Task: estimate the RPBE//rev-vdW-DF2 result for Cl* on Al/Rh-terminated RhAl(110) (remark: the same calculation in rev-vdW-DF2 missed its lab check on binding energies).
Answer: harmonic ΔG_ads at 200 °C, 10 Pa -2.01 eV, harmonic ΔG_ads at 300 °C, 10 Pa -1.81 eV and harmonic ΔG_ads at 400 °C, 10 Pa -1.61 eV

Q: What does RPBE//rev-vdW-DF2 give for MoCp(CO)2(NO) adsorbed on Mo(321) (remark: the same calculation in rev-vdW-DF2 missed its lab check on binding energies)?
A: The harmonic ΔG_ads at 200 °C, 10 Pa is -1.70 eV, the harmonic ΔG_ads at 300 °C, 10 Pa is -1.35 eV and the harmonic ΔG_ads at 400 °C, 10 Pa is -1.00 eV.

Q: What does RPBE//rev-vdW-DF2 give for CH₃CHO on Ir(211) (remark: the same calculation in rev-vdW-DF2 missed its lab check on binding energies)?
A: The harmonic ΔG_ads at 200 °C, 10 Pa is 0.48 eV, the harmonic ΔG_ads at 300 °C, 10 Pa is 0.75 eV and the harmonic ΔG_ads at 400 °C, 10 Pa is 1.02 eV.

Task: estimate the optB88-vdW//rev-vdW-DF2 result for SiClF₃ adsorbed on Ru/Si-terminated CsCl-type RuSi(110) (remark: the same calculation in rev-vdW-DF2 missed its lab check on binding energies).
Answer: harmonic ΔG_ads at 200 °C, 10 Pa 0.81 eV, harmonic ΔG_ads at 300 °C, 10 Pa 1.03 eV and harmonic ΔG_ads at 400 °C, 10 Pa 1.26 eV

Q: What does optB88-vdW//rev-vdW-DF2 give for BH₂F on Ru(0001) (remark: the same calculation in rev-vdW-DF2 missed its lab check on binding energies; a bond is so stretched that an adsorbate may be little more than its pieces)?
A: The harmonic ΔG_ads at 200 °C, 10 Pa is -0.91 eV, the harmonic ΔG_ads at 300 °C, 10 Pa is -0.67 eV and the harmonic ΔG_ads at 400 °C, 10 Pa is -0.44 eV.

Q: What does optB88-vdW//rev-vdW-DF2 give for SiH2I2 adsorbed on Si-terminated C49-TiSi2(021) (axes a < c < b) (remark: the same calculation in rev-vdW-DF2 missed its lab check on binding energies)?
A: The harmonic ΔG_ads at 200 °C, 10 Pa is 0.69 eV, the harmonic ΔG_ads at 300 °C, 10 Pa is 0.95 eV and the harmonic ΔG_ads at 400 °C, 10 Pa is 1.20 eV.

Task: estimate the optB88-vdW//rev-vdW-DF2 result for CH₃CHO on Co(0001) (remark: the same calculation in rev-vdW-DF2 missed its lab check on binding energies).
Answer: harmonic ΔG_ads at 200 °C, 10 Pa 0.37 eV, harmonic ΔG_ads at 300 °C, 10 Pa 0.64 eV and harmonic ΔG_ads at 400 °C, 10 Pa 0.90 eV

Q: What does rev-vdW-DF2 give for cod adsorbed on Al/Ir-terminated IrAl(110) (cod: 1,5-cyclooctadiene) (remark: this method missed its lab check on binding energies)?
A: The harmonic ΔG_ads at 200 °C, 10 Pa is -0.38 eV, the harmonic ΔG_ads at 300 °C, 10 Pa is -0.08 eV and the harmonic ΔG_ads at 400 °C, 10 Pa is 0.22 eV.

Task: estimate the r²SCAN+rVV10//rev-vdW-DF2 result for Al(acac)Cl2 adsorbed on Al-terminated θ-CuAl2(001) (acac: acetylacetonate) (remark: the same calculation in rev-vdW-DF2 missed its lab check on binding energies; an adsorbate has partly split).
Answer: harmonic ΔG_ads at 200 °C, 10 Pa -0.56 eV, harmonic ΔG_ads at 300 °C, 10 Pa -0.25 eV and harmonic ΔG_ads at 400 °C, 10 Pa 0.06 eV

Q: What does r²SCAN+rVV10//rev-vdW-DF2 give for Rh(EtCp)(CO)2 adsorbed on Rh(111) (remark: the same calculation in rev-vdW-DF2 missed its lab check on binding energies; the slab's lower magnetic state isn't used)?
A: The harmonic ΔG_ads at 200 °C, 10 Pa is -2.43 eV, the harmonic ΔG_ads at 300 °C, 10 Pa is -2.13 eV and the harmonic ΔG_ads at 400 °C, 10 Pa is -1.84 eV.

Q: What does optB88-vdW//rev-vdW-DF2 give for Al-terminated RuAl(100) slab with adsorbed cyclo[CH₂CH₂CH₂CH₂CH₂] (remark: the same calculation in rev-vdW-DF2 missed its lab check on binding energies)?
A: The harmonic ΔG_ads at 200 °C, 10 Pa is 0.64 eV, the harmonic ΔG_ads at 300 °C, 10 Pa is 0.87 eV and the harmonic ΔG_ads at 400 °C, 10 Pa is 1.09 eV.

Task: estimate the rev-vdW-DF2 result for the adsorbed CH₃NH₂ species on the N-terminated (10-11) facet of ε-phase TaN (remark: this method missed its lab check on binding energies).
Answer: harmonic ΔG_ads at 200 °C, 10 Pa -0.63 eV, harmonic ΔG_ads at 300 °C, 10 Pa -0.39 eV and harmonic ΔG_ads at 400 °C, 10 Pa -0.15 eV